Computed values

According to HSE06 on r2SCAN geometries, an H atom (of a hydroxyl; nearest O at 1.016 and 1.55 Å; its O has Zn at 1.94 Å (which has 4 O), In at 2.15 Å (5 O), In at 2.30 Å (5 O)) at interstitial H (charge +1; as a hydroxyl; nearest metals In at 2.5 Å, Ga at 2.5 Å, Zn at 2.5 Å, In at 2.5 Å and In at 3.0 Å) in amorphous form of InGaZnO4 (remark: such values missed their lab check, which had only other elements; a learned potential made the glass) has a ²H quadrupole coupling constant C_Q of 0.155 MHz and an EFG asymmetry parameter η of 0.12.

According to LAK on r2SCAN geometries, an H atom (of a hydroxyl; nearest O at 1.001 and 1.64 Å; its O has In at 2.18 Å (which has 5 O), In at 2.19 Å (5 O), In at 2.29 Å (7 O)) at interstitial H (charge +1; as a hydroxyl; nearest metals In at 2.5 Å, In at 2.5 Å, In at 2.7 Å, In at 2.8 Å and In at 2.9 Å) in amorphous In2O3 (remark: such values missed their lab check, which had only other elements; a learned potential made the glass) has a ²H quadrupole coupling constant C_Q of 0.182 MHz and an EFG asymmetry parameter η of 0.06.

At the r2SCAN level, an H atom (neighbours Ga at 1.57 Å (which has 3 O), In at 2.00 Å (4 O); nearest O at 2.44 and 2.45 Å) at an O vacancy holding two H (charge 0; as two H on metals; the missing O was bonded to 1 In, 1 Ga and 2 Zn; nearest metals In at 1.9 Å, Ga at 2.0 Å, Zn at 2.1 Å, Zn at 2.2 Å and Zn at 3.6 Å) in amorphous In-Ga-Zn-O (In:Ga:Zn = 2:1:1) (remark: such values missed their lab check, which had only other elements; a learned potential made the glass) shows a ²H quadrupole coupling constant C_Q of 0.079 MHz and an EFG asymmetry parameter η of 0.32.

According to HSE06 on r2SCAN geometries, an H atom (neighbours Ga at 1.56 Å (which has 3 O), Zn at 1.91 Å (3 O); nearest O at 2.53 and 2.68 Å) at an O vacancy holding one H (charge +1; as H on metal; the missing O was bonded to 1 In, 1 Ga and 2 Zn; nearest metals Ga at 1.7 Å, Zn at 2.1 Å, Zn at 2.3 Å, In at 2.8 Å and Ga at 3.5 Å) in amorphous In-Ga-Zn oxide (In:Ga:Zn = 1:3:2) (remark: such values missed their lab check, which had only other elements; a learned potential made the glass) has a ²H quadrupole coupling constant C_Q of 0.087 MHz and an EFG asymmetry parameter η of 0.13.